DFT results

We ran HSE06 on the vacancy-Ga pair (V_N–Ga_Al) in aluminum nitride (AlN) (charge 0, spin 1/2, about C1 symmetry, nucleus: N with 3 Al at 1.86 to 1.87 Å and 1 Ga at 1.99 Å, 1.99 Å from the atom with the most spin) and found that its principal component of A(¹⁴N) with the smallest absolute value is 22.2 MHz, its ¹⁴N A-tensor eigenvalue of intermediate magnitude is 22.3 MHz, its principal ¹⁴N hyperfine coupling constant of largest magnitude is 31.6 MHz and its core spin-polarisation contribution to the ¹⁴N Fermi contact term is -2.66 MHz. When the P-Ca pair (P_N–Ca_Ga) in gallium nitride (GaN) (charge 0, spin 1/2, about C3v symmetry, nucleus: N with 3 Ga at 1.88 to 1.91 Å and 1 Ca at 2.18 Å, 3.56 Å from the atom with the most spin, mean of 3 alike) is calculated with HSE06, the principal component of A(¹⁴N) with the smallest absolute value is 0.08 MHz, the ¹⁴N A-tensor eigenvalue of intermediate magnitude is 0.10 MHz, the principal ¹⁴N hyperfine coupling constant of largest magnitude is 2.81 MHz and the core spin-polarisation contribution to the ¹⁴N Fermi contact term is -0.79 MHz. When Ni on B's site in BN (F-43m) (charge -1, spin 1, about Cs symmetry, nucleus: N with 3 B at 1.49 to 1.51 Å and 1 Ni at 1.81 Å, 1.81 Å from the atom with the most spin) is calculated with HSE06, the principal component of A(¹⁴N) with the smallest absolute value is 1.22 MHz, the ¹⁴N A-tensor eigenvalue of intermediate magnitude is 1.94 MHz, the principal ¹⁴N hyperfine coupling constant of largest magnitude is 9.98 MHz and the core spin-polarisation contribution to the ¹⁴N Fermi contact term is -2.51 MHz.